DFT results

With harmonic transition-state theory on rev-vdW-DF2, we obtain for the reaction Ir(EtCp)(cod)* → Ir(EtCp)* + cod* on Ir(111) precovered with 5.6 CO per nm² (1.61 nm² cell, cod: 1,5-cyclooctadiene) (remark: this method missed its lab check on clean surfaces' barriers; the barrier may be too high, as the path starts above the reactants' lowest state; DFT didn't follow the whole path; may be too fast, as any rise to the separated fragments isn't counted) a log10 of the rate constant of the forward reaction in s⁻¹ at 200 °C of -9.5, a log10 of the rate constant of the forward reaction in s⁻¹ at 300 °C of -5.6, a log10 of the rate constant of the forward reaction in s⁻¹ at 400 °C of -2.9 and a log10 of the unblocked reaction probability per gas-surface encounter at 300 °C (no blocking by the layer) of -12.0.
Calculations on the reaction MoHCp(CO)3* → MoH(CO)3* + (Cp)* on Mo(110) precovered with 9.1 CO per nm² (surface cell area 1.75 nm²) with harmonic transition-state theory on optB88-vdW//rev-vdW-DF2 (remark: the same calculation in rev-vdW-DF2 missed its lab check on clean surfaces' barriers; only an estimate, as no saddle converged; may be too fast, as any rise to the separated fragments isn't counted) yield a log10 of the rate constant of the forward reaction in s⁻¹ at 200 °C of -37.5, a log10 of the rate constant of the forward reaction in s⁻¹ at 300 °C of -28.1, a log10 of the rate constant of the forward reaction in s⁻¹ at 400 °C of -21.5 and a log10 of the unblocked reaction probability per gas-surface encounter at 300 °C (no blocking by the layer) of -14.5.
Calculations on the surface step NH3* + O* → NH2* + OH* on an Rh(111) slab carrying 11.9 preadsorbed O atoms per nm² (surface cell area 1.01 nm²) with harmonic transition-state theory on RPBE//rev-vdW-DF2 yield a log10 of the forward rate coefficient in s⁻¹ per surface site at 200 °C, for unit coverages of the reactants of -6.9, a log10 of the forward rate coefficient in s⁻¹ per surface site at 300 °C, for unit coverages of the reactants of -3.5, a log10 of the forward rate coefficient in s⁻¹ per surface site at 400 °C, for unit coverages of the reactants of -1.1 and a log10(k_rev/s⁻¹) at 300 °C, per site at unit coverages of 4.7.
Calculations on the reaction Cu(P(CH3)3)(acac)* → Cu(P(CH3)3)* + acac* on Al-terminated θ-CuAl2(001) precovered with 1.6 acac per nm² (1.83 nm² cell, acac: acetylacetonate) with harmonic transition-state theory on r²SCAN+rVV10//rev-vdW-DF2 (remark: the same calculation in rev-vdW-DF2 missed its lab check on clean surfaces' barriers; the surface itself rearranges; an adsorbed state may be short-lived; it may split as it lands; the layer rearranges into a higher form than its reference, and a lower one may exist; only an estimate, as no saddle converged; may be too fast, as any rise to the separated fragments isn't counted) yield a log10 of the rate constant of the forward reaction in s⁻¹ at 200 °C of 9.7, a log10 of the rate constant of the forward reaction in s⁻¹ at 300 °C of 10.2 and a log10 of the rate constant of the forward reaction in s⁻¹ at 400 °C of 10.5.
Calculations on the reaction Ru(Me-amd)2(CO)2* → Ru(Me-amd)2(CO)* + CO* on Ru(0001) precovered with 1.3 Me-amd per nm² (1.59 nm² cell, Me-amd: N,N'-dimethylacetamidinate) with harmonic transition-state theory on rev-vdW-DF2 (remark: this method missed its lab check on clean surfaces' barriers; the search may have missed a lower arrangement of the layer; may be too fast, as any rise to the separated fragments isn't counted) yield a log10 of the rate constant of the forward reaction in s⁻¹ at 200 °C of 11.3, a log10 of the rate constant of the forward reaction in s⁻¹ at 300 °C of 11.7, a log10 of the rate constant of the forward reaction in s⁻¹ at 400 °C of 12.0 and a log10 of the unblocked reaction probability per gas-surface encounter at 300 °C (no blocking by the layer) of 0.0.
Calculations on CH3C(CH)OH* → CH3C(CH)O* + H* on Al/Cu-terminated η2-CuAl(001) (axes b < c < a) with harmonic transition-state theory on rev-vdW-DF2 (remark: this method missed its lab check on barriers) yield a log10 of the rate constant of the forward reaction in s⁻¹ at 200 °C of 10.3, a log10 of the rate constant of the forward reaction in s⁻¹ at 300 °C of 10.8, a log10 of the rate constant of the forward reaction in s⁻¹ at 400 °C of 11.1 and a log10(k_rev/s⁻¹) at 300 °C, per site at unit coverages of 1.0.
Calculations on Co(PF3)3(ads) → Co(PF3)2(ads) + PF3(ads) on mixed-terminated (Co/Si) CoSi2(110) with harmonic transition-state theory on RPBE//rev-vdW-DF2 yield a log10 of the rate constant of the forward reaction in s⁻¹ at 200 °C of 3.4, a log10 of the rate constant of the forward reaction in s⁻¹ at 300 °C of 5.0, a log10 of the rate constant of the forward reaction in s⁻¹ at 400 °C of 6.2 and a log10(k_rev/s⁻¹) at 300 °C, per site at unit coverages of 0.7.
With harmonic transition-state theory on RPBE//rev-vdW-DF2, we obtain for dissociation of adsorbed SiH3Cl into SiH2Cl* and H* on Si-terminated MoSi2(112) (tetragonal phase) bearing 1.8 C6H6 per nm² (surface cell area 1.65 nm²) (remark: DFT didn't follow the whole path; the reactant is unbound in this method, so this means little) a log10 of the rate constant of the forward reaction in s⁻¹ at 200 °C of 7.2, a log10 of the rate constant of the forward reaction in s⁻¹ at 300 °C of 7.9 and a log10 of the rate constant of the forward reaction in s⁻¹ at 400 °C of 8.4.
With harmonic transition-state theory on r²SCAN+rVV10//rev-vdW-DF2, we obtain for the reaction CHCHCHCH* → CHCHCH* + CH* on Al-terminated Ni2Al3(10-11) (remark: the same calculation in rev-vdW-DF2 missed its lab check on barriers) a log10 of the rate constant of the forward reaction in s⁻¹ at 200 °C of 4.9, a log10 of the rate constant of the forward reaction in s⁻¹ at 300 °C of 6.3, a log10 of the rate constant of the forward reaction in s⁻¹ at 400 °C of 7.4 and a log10(k_rev/s⁻¹) at 300 °C, per site at unit coverages of -9.2.
Calculations on the reaction Al(C2H5)2* → Al(C2H5)* + C2H5* on Al-terminated NiAl(100) with harmonic transition-state theory on RPBE//rev-vdW-DF2 yield a log10 of the rate constant of the forward reaction in s⁻¹ at 200 °C of 11.5, a log10 of the rate constant of the forward reaction in s⁻¹ at 300 °C of 11.6, a log10 of the rate constant of the forward reaction in s⁻¹ at 400 °C of 11.7 and a log10(k_rev/s⁻¹) at 300 °C, per site at unit coverages of 2.5.
With harmonic transition-state theory on optB88-vdW//rev-vdW-DF2, we obtain for the reaction CH3N(CH3)CH2C(CH2)O* → CH3N(CH3)CHC(CH2)O* + H* on Ni/Si-terminated NiSi(010) (axes b < a < c) (remark: the same calculation in rev-vdW-DF2 missed its lab check on barriers) a log10 of the rate constant of the forward reaction in s⁻¹ at 200 °C of 8.8, a log10 of the rate constant of the forward reaction in s⁻¹ at 300 °C of 9.9, a log10 of the rate constant of the forward reaction in s⁻¹ at 400 °C of 10.6 and a log10(k_rev/s⁻¹) at 300 °C, per site at unit coverages of 4.0.
Calculations on the reaction ZrBr2* + H* → ZrBr* + HBr* on Al-terminated D023-ZrAl3(110) with harmonic transition-state theory on r²SCAN+rVV10//rev-vdW-DF2 (remark: the same calculation in rev-vdW-DF2 missed its lab check on barriers) yield a log10 of the forward rate coefficient in s⁻¹ per surface site at 200 °C, for unit coverages of the reactants of -10.0, a log10 of the forward rate coefficient in s⁻¹ per surface site at 300 °C, for unit coverages of the reactants of -5.9, a log10 of the forward rate coefficient in s⁻¹ per surface site at 400 °C, for unit coverages of the reactants of -3.0 and a log10(k_rev/s⁻¹) at 300 °C, per site at unit coverages of 12.3.